Calculated properties

Compound	Symmetry	Case	Functional	Result
hexagonal ordered Ba0.5Sr0.5As (11-20)	P-62m	terminated by half a plane of Sr, with 2 Ba beneath and, on the other side, terminated by half a plane of Sr, with 2 Sr beneath	r2SCAN+rVV10	average surface energy 0.84 J m-2; mean tensile surface stress τ (in-plane average) 0.4 N/m
tetragonal silver gallium sulfide	-	Co(Ga), in the growth that favours it most	r2SCAN with HSE06 band edges	defect formation energy with E_F halfway between the VBM and CBM 0.45 eV